Q: What does HSE06 ΔSCF on r²SCAN+rVV10 geometries give for a C atom (in C5H8O2; bonded to O and 2 C, and to C of the surface) of reacted acetylacetone (enol) (turned into C6H11O2 (with CH3 from the slab, on Si)) on α-cristobalite SiO2(101) slab terminated by 2.4 Me3SiO and 2.4 OH groups per nm² of surface (adsorbed at a surface density of 0.61 × 10¹⁴ per cm²) (remark: its lab check passed, but had no case like this; one of several forms of this termination; other products may be lower)?
A: The C 1s core-electron binding energy (CEBE) from the adsorbate-free substrate's vacuum level on a scale anchored to one measured line is 291.59 eV.